Simulation summary

Crystal  System  Theory  Remark  Result
trimethyl(pyrrolidino)silane adsorbed on amorphous HfO2 with 6.7 OH per nm²  coverage 0.84 per nm², intact  rev-vdW-DF2//r2SCAN+rVV10  not checked against measurements; one small patch, and a learned potential made the glass  E_slab+ads − E_slab − E_ads,free -0.97 eV
SF4-adsorbed hydroxylated α-Al2O3 (0001) surface, 15.3 bridging OH groups/nm²  coverage 0.73 per nm², intact  ωB97M-V//r2SCAN+rVV10  not checked against measurements  E_slab+ads − E_slab − E_ads,free -0.67 eV
Mo(CO)6 on non-crystalline SiO2 with 2.1 O–SiMe3 and 2.1 OH per nm²  coverage 0.69 per nm², intact  r2SCAN+rVV10  not checked against measurements; one small patch, and a learned potential made the glass; the surface is metastable, as it has a lower form  E_slab+ads − E_slab − E_ads,free -0.69 eV
Hf(MeCp)2Me(OMe) adsorbed on bare W(110)  coverage 0.67 per nm², intact  r2SCAN+rVV10  this method missed its lab check; partly dissociated, with a bond stretched by over 18%; at best metastable, as a reacted form is lower in r2SCAN+rVV10  E_slab+ads − E_slab − E_ads,free -2.54 eV
BH2F adsorbed on Ru(0001)  -  rev-vdW-DF2  this method missed its lab check; a bond is so stretched that an adsorbate may be little more than its pieces  chemisorption or physisorption energy (negative if bound) -2.20 eV; reaction energy to form it from the gases BH3, HF and H2 -3.63 eV
adsorbed SiH3OH on Mo(110)  -  rev-vdW-DF2  this method missed its lab check; some starts fell apart, so it may be short-lived  chemisorption or physisorption energy (negative if bound) -2.58 eV; reaction energy to form it from the gases H2O, SiH4 and H2 -3.22 eV
OH adsorbed on clean Si(100)-(2×2), primitive cell, buckled dimers  coverage 0.85 per nm², intact  RPBE-D3//r2SCAN+rVV10  the same calculation in r2SCAN+rVV10 missed its lab check  E_slab+ads − E_slab − E_ads,free -4.12 eV
AlMe3 adsorbed on hydroxylated MgO(111), with 13.1 bridging OH per nm²  coverage 1.09 per nm², intact  rev-vdW-DF2//r2SCAN+rVV10  not checked against measurements; counts from the monomer, though the vapour can be largely dimers  E_slab+ads − E_slab − E_ads,free -1.47 eV
HfCl4 on the clean wurtzite ZnO(10-10) surface  coverage 0.75 per nm², intact  r2SCAN+rVV10  not checked against measurements  E_slab+ads − E_slab − E_ads,free -4.05 eV
thiophene adsorbed on bare Cu(111)  coverage 1.14 per nm², intact  r2SCAN+rVV10  this method missed its lab check  E_slab+ads − E_slab − E_ads,free -0.83 eV
Rh(acac)(CO)2 adsorbed on Rh(111) precovered with 5.1 O per nm²  1.57 nm² cell, acac: acetylacetonate  r2SCAN+rVV10//rev-vdW-DF2  the same calculation in rev-vdW-DF2 missed its lab check on clean surfaces; the slab's lower magnetic state isn't used  chemisorption or physisorption energy (negative if bound) -3.21 eV; change in E_ads with respect to the pristine surface (positive = less strongly bound) 0.74 eV
TiCl4(ads) on freestanding ML-MoS2  coverage 0.72 per nm², intact  HSE06-D3//r2SCAN+rVV10  not checked against measurements  E_slab+ads − E_slab − E_ads,free -0.71 eV
tricarbonyl(2,3-dimethylbutadiene)ruthenium adsorbed on amorphous Si3N4 with 4.3 NH2 and 4.3 NH per nm²  coverage 0.86 per nm², intact  ωB97M-V//r2SCAN+rVV10  not checked against measurements; one small patch, and a learned potential made the glass; the surface is metastable, as it has a lower form  E_slab+ads − E_slab − E_ads,free -0.78 eV
HBr adsorbed on Ir(111)-(2×2)-O with 0.25 ML O in fcc hollows  coverage 0.98 per nm², intact  vdW-DF2  not checked against measurements; at best metastable, as a reacted form is lower in r2SCAN+rVV10  E_slab+ads − E_slab − E_ads,free -0.36 eV
AlEt3 adsorbed on bare NiSi(010), in the setting Pnma, whose b is the shortest axis  coverage 0.89 per nm², intact  vdW-DF2  not checked against measurements; the thin slab distorts; counts from the monomer, though the vapour can be largely dimers; the surface is metastable, as it has a lower form; at best metastable, as a reacted form is lower in r2SCAN+rVV10  E_slab+ads − E_slab − E_ads,free -0.50 eV
Ni(111) with adsorbed B2H6 and no other surface species or termination layer  coverage 1.20 per nm², intact  vdW-DF2  the same calculation in r2SCAN+rVV10 missed its lab check; at best metastable, as a reacted form is lower in r2SCAN+rVV10  E_slab+ads − E_slab − E_ads,free -0.22 eV